First-principles data

clean Si(001)-2x1, reaction Si3H8(g) → Si3H7* + H* (dissociative adsorption) at the two atoms of one dimer (bare Si and bare Si), 2.36 nm² surface cell by transition-state theory on RPBE//r²SCAN+rVV10 (remark: r2SCAN+rVV10 missed its lab check on barriers; a lower path may exist) -> log10(rate/s⁻¹) per free site from the gas at 1 Torr, 400 °C -3.4, log10(rate/s⁻¹) per free site from the gas at 1 Torr, 600 °C -2.6, log10(rate/s⁻¹) per free site from the gas at 1 Torr, 800 °C -2.1, log10(rate/s⁻¹) per free site from the gas at 1 Torr, 1000 °C -1.7
α-quartz SiO2(0001) with 9.7 F per nm², etch step (*O)SiF3 + COF2(g) → *OCOF + SiF4(g) (COF2 breaking the last Si-O back bond; once the site has reacted with 1 HF), 1.44 nm² cell by transition-state theory on HSE06-D3(BJ)//r²SCAN+rVV10 (remark: r2SCAN+rVV10 missed its lab check on barriers) -> log10(r/s⁻¹) for barrier crossing per vacant site from the gas at 1 Torr and 25 °C -45.0, log10(r/s⁻¹) for barrier crossing per vacant site from the gas at 1 Torr and 250 °C -26.1, log10(r/s⁻¹) for barrier crossing per vacant site from the gas at 1 Torr and 600 °C -15.9, common logarithm of the rate coefficient in s⁻¹ for crossing the barrier from the adsorbed state at 25 °C -37.3, common logarithm of the rate coefficient in s⁻¹ for crossing the barrier from the adsorbed state at 250 °C -17.3
H-terminated Ge(100)-(2×1) with one H per dimer atom, reaction Ge-H* + AlMe3 → Ge-AlMe2* + CH4 (ligand exchange on a hydrogen-ended surface), 1.28 nm² surface cell by transition-state theory on ωB97M-V//r²SCAN+rVV10 (remark: not checked against measurements) -> log10(rate/s⁻¹) per free site from the gas at 1 Torr, 100 °C -7.2, log10(rate/s⁻¹) per free site from the gas at 1 Torr, 200 °C -5.5, log10(rate/s⁻¹) per free site from the gas at 1 Torr, 300 °C -4.5, log10(rate/s⁻¹) per free site from the gas at 1 Torr, 400 °C -3.7, log10 of the rate coefficient in s⁻¹ for crossing the barrier out of the adsorbed state at 100 °C -2.2, log10 of the rate coefficient in s⁻¹ for crossing the barrier out of the adsorbed state at 200 °C 1.0
β-Si3N4(0001) with 6.0 NH2 and 6.0 NH per nm², etch step (*N)2(*NH)TiF + H2O(g) → (*N)2TiF(OH)···*NH2 (H2O adding across the Ti-N back bond (to *NH); Ti in place of the reacting Si atom), 1.50 nm² cell by transition-state theory on HSE06-D3(BJ)//r²SCAN+rVV10 with a CCSD(T) cluster correction (remark: r2SCAN+rVV10 missed its lab check on barriers) -> log10(r/s⁻¹) for barrier crossing per vacant site from the gas at 1 Torr and 25 °C -3.3, log10(r/s⁻¹) for barrier crossing per vacant site from the gas at 1 Torr and 250 °C -1.2, log10(r/s⁻¹) for barrier crossing per vacant site from the gas at 1 Torr and 600 °C 0.0, common logarithm of the rate coefficient in s⁻¹ for crossing the barrier from the adsorbed state at 25 °C -1.1, common logarithm of the rate coefficient in s⁻¹ for crossing the barrier from the adsorbed state at 250 °C 4.2, common logarithm of the rate coefficient in s⁻¹ for crossing the barrier from the adsorbed state at 600 °C 7.0
2×1-reconstructed Si0.5Ge0.5(100) surface, one F per dimer atom, etch step (*Ge)2(*SiF)GeF + HF(g) → (*Ge)(*SiF)GeF2 + *GeH (HF breaking the Ge-Ge back bond), 1.22 nm² surface cell by transition-state theory on HSE06-D3(BJ)//r²SCAN+rVV10 (remark: r2SCAN+rVV10 missed its lab check on barriers; one random arrangement of the alloy) -> log10(rate/s⁻¹) per free site, from the gas at 1 Torr and 25 °C -19.2, log10(rate/s⁻¹) per free site, from the gas at 1 Torr and 250 °C -9.8, log10(rate/s⁻¹) per free site, from the gas at 1 Torr and 600 °C -4.6, log10 of the unimolecular rate constant in s⁻¹ at 25 °C, adsorbed state to transition state -16.5, log10 of the unimolecular rate constant in s⁻¹ at 250 °C, adsorbed state to transition state -4.0, log10 of the unimolecular rate constant in s⁻¹ at 600 °C, adsorbed state to transition state 2.6
otherwise H-covered 4H-SiC(000-1) with bilayer steps, reaction CH3Cl(g) → CH3* + Cl* (dissociative adsorption; CH3 goes to the Si atom and Cl to the C atom) at an atom of a step's edge and the lower terrace's nearest (bare Si and bare C), 2.62 nm² cell by transition-state theory on r²SCAN+rVV10 (remark: this method missed its lab check on barriers; a lower path may exist) -> log10(rate/s⁻¹) per free site from the gas at 1 Torr, 1100 °C 2.0, log10(rate/s⁻¹) per free site from the gas at 1 Torr, 1350 °C 2.1, log10(rate/s⁻¹) per free site from the gas at 1 Torr, 1600 °C 2.2, log10 of the rate coefficient in s⁻¹ for crossing the barrier out of the adsorbed state at 1100 °C 10.6, log10 of the rate coefficient in s⁻¹ for crossing the barrier out of the adsorbed state at 1350 °C 10.9, log10 of the rate coefficient in s⁻¹ for crossing the barrier out of the adsorbed state at 1600 °C 11.2
H/InN(0001), with the reaction site excluded from the H coverage, reaction NH3(g) + CH3* → NH2* + CH4(g) (exchange with a surface group; the molecule's H atom bonds to the surface group's C atom, and the rest of the molecule stays on the surface) at a surface In atom, three out of four top-layer atoms carry H, as does an In next to the site, 1.30 nm² simulation cell by transition-state theory on ωB97M-V//r²SCAN+rVV10 (remark: not checked against measurements) -> log10(rate/s⁻¹) per free site from the gas at 1 Torr, 550 °C 2.5, log10(rate/s⁻¹) per free site from the gas at 1 Torr, 700 °C 2.5, log10 of the rate coefficient in s⁻¹ for crossing the barrier out of the adsorbed state at 400 °C 1.5, log10 of the rate coefficient in s⁻¹ for crossing the barrier out of the adsorbed state at 550 °C 3.5, log10 of the rate coefficient in s⁻¹ for crossing the barrier out of the adsorbed state at 700 °C 4.9